Calculated properties

When Ni₂Pd₂Au [Pmmm] (1 + 1 superlattice) is calculated with hybrid DFT (HSE06) (remark: doubtful: it includes the strain energy of another functional's geometry), the ΔHf is -0.16 eV per atom.
We ran hybrid DFT (HSE06) on Si₄N₄SO [Cm] and found that its ΔHf is -1.40 eV per atom.
We ran hybrid DFT (HSE06) on Rb₂K₂AgAuP₂ [Pm] (2 + 2 superlattice) and found that its ΔHf is -0.42 eV per atom.
We ran DFT-PBEsol on Nb₂NiRu [Pmma] (4 + 4 superlattice) and found that its ΔHf is -0.15 eV per atom.
We ran PET-OMAD-S+D3(BJ) (machine-learned potential) on Li₂GeTe₃ [Imm2] and found that its ΔHf is -0.42 eV per atom.
We ran DFT-PBEsol on MgIr2Sn2 [Pmmn] and found that its ΔHf is -0.35 eV per atom.
We ran DFT (r2SCAN) on LiCo₂Si [Fm3̄m] and found that its ΔHf is -0.31 eV per atom.
When AuInGeSe₂S₂ [P4̄] (2 + 2 superlattice) is calculated with DFT-PBEsol, the ΔHf is -0.30 eV per atom.
When Sc2Co3Ir3B4 [P6/mmm] (2 + 2 superlattice) is calculated with mBEEF (remark: doubtful: it includes the strain energy of another functional's geometry), the ΔHf is -0.53 eV per atom.
We ran DFT (r2SCAN) on Mg₄La₆GaSn [Cmmm] (1 + 1 superlattice) and found that its ΔHf is -0.35 eV per atom.
We ran DFT-PBEsol on NaRhSe₂ [R3̄m] and found that its ΔHf is -0.69 eV per atom.
When NaLaNiCuAs₂ [P6̄m2] (2 + 2 superlattice) is calculated with OFR2, the ΔHf is -0.71 eV per atom.